Simulation summary

With r2SCAN+rVV10, we obtain for the etch step (*Si)3SiCl + MeOH(g) → (*Si)3Si(OCH3) + HCl(g) (MeOH replacing Cl) on Cl-terminated Si(111) (one Cl per surface Si atom) (1.15 nm² slab model) (remark: its k-points omit Γ, so the gap may be too wide) a lowest unoccupied energy level of the slab relative to vacuum after the reaction step and removal of any gaseous product of -4.42 eV.
With HSE06-D3(BJ)//r2SCAN+rVV10, we obtain for the etch step (*O)Si(CH3)3 + HCl(g) → *OH + SiCl(CH3)3(g) (HCl breaking the last Si-O back bond) on hydroxylated (101) face of α-cristobalite (SiO$_2$) bearing 4.9 Q³ silanols per nm² (1.63 nm² slab model) a lowest unoccupied energy level of the slab relative to vacuum after the reaction step and removal of any gaseous product of -1.44 eV.
With HSE06-D3(BJ)//r2SCAN+rVV10, we obtain for the etch step (*Ge)2(*GeH)GeH + HF(g) + HF(g) → (*Ge)2(*GeH)GeF + HF(g) + H2(g) (HF replacing H, with a second HF as the proton's relay) on Ge(100)-(2×1), with one H on each dimer atom (1.28 nm² cell) (remark: its k-points omit Γ, so the gap may be too wide) a lowest unoccupied energy level of the slab relative to vacuum after the reaction step and removal of any gaseous product of -3.67 eV.